Calculated properties

hybrid DFT (HSE06) gives Ge substituting for Fe in LiFeSi2O6 [C2/c] (1 in 4) (remark: not the ground state) a lattice parameter a of 9.636 angstrom, a unit-cell edge length b of 8.721 angstrom, a c of 5.302 angstrom, an avg. dopant–NN distance (6 neighbors) of 1.904 angstrom and a volume change per atom of -0.781 %.

DFT (r2SCAN) predicts that Pd$_{2}$CoFeAs$_{2}$ [P$\bar{4}$m2] (remark: doubtful) has a lattice parameter a of 3.734 angstrom, a c of 6.122 angstrom, a theoretical density of 9.290 g cm⁻³, a nearest-neighbor distance averaged over all atoms of 2.391 angstrom and a mean bond length at the As site for 5-fold coordination of 2.378 angstrom.

DFT (r2SCAN) gives Al2PAs [P3m1] a lattice parameter a of 3.936 angstrom and a c of 25.87 angstrom.

r2SCAN+rVV10 gives SnSbTe3 [P-1] a lattice parameter a of 4.254 angstrom, a unit-cell edge length b of 7.303 angstrom and a c of 10.43 angstrom.

DFT (r2SCAN) predicts that a cobalt substitutional on iridium (Co$_\text{Ir}$) in RhIr [R$\bar{3}$m] (1 of 16 replaced) has a lattice parameter a of 2.697 angstrom, a c of 13.21 angstrom, an avg. dopant–NN distance (12 neighbors) of 2.688 angstrom and a volume change per atom of -0.587 %.

DFT (r2SCAN) gives an oxygen substitutional on boron (O$_\text{B}$) in Hf$_{4}$BC$_{3}$ [Pm$\bar{3}$m] (1 of 4 replaced) a lattice parameter a of 4.659 angstrom, an avg. dopant–NN distance (6 neighbors) of 2.335 angstrom and a volume change per atom of -1.015 %.

DFT (r2SCAN) gives CuNb$_{5}$ [P4/mmm] a lattice parameter a of 3.330 angstrom, a c of 9.183 angstrom, a theoretical density of 8.613 g cm⁻³, a nearest-neighbor distance averaged over all atoms of 2.789 angstrom and a separation of the closest pair of atoms of 2.741 angstrom.

DFT (r2SCAN) gives Au$_{2}$VNb$_{2}$ [I4/mmm] a lattice parameter a of 3.307 angstrom and a c of 15.35 angstrom.